Simulation summary

r2SCAN+D3(BJ) run on InGa3Te2Se2 [P3m1], Al_In, on 1 of 4 sublattice sites finished: a-axis lattice constant = 3.972 Å, length of lattice vector c = 16.63 Å, mean dopant–neighbour distance over the 4 closest atoms = 2.459 Å, volume change per atom = -0.911 %
DFT (r2SCAN) run on TiVSi4 [P21/m], W_V, on 1 of 4 sublattice sites finished: a-axis lattice constant = 6.846 Å, unit-cell parameter b = 3.562 Å, length of lattice vector c = 6.939 Å, mean dopant–neighbour distance over the 10 closest atoms = 2.657 Å, volume change per atom = 1.019 %
DFT-PBEsol run on LiH2OBr [Cmcm], I substituting for Br, 1 in 8 finished: a-axis lattice constant = 8.119 Å, unit-cell parameter b = 7.931 Å, length of lattice vector c = 7.835 Å, mean dopant–neighbour distance over the 2 closest atoms = 2.406 Å, volume change per atom = 2.669 %
DFT (LDA) run on AlGa3As4 [P-4m2] finished: a-axis lattice constant = 3.976 Å, length of lattice vector c = 11.23 Å, calculated density = 5.012 g/cc, mean nearest-neighbour (NN) spacing = 2.433 Å, mean interatomic distance between aluminum and its 4 nearest neighbouring atoms = 2.438 Å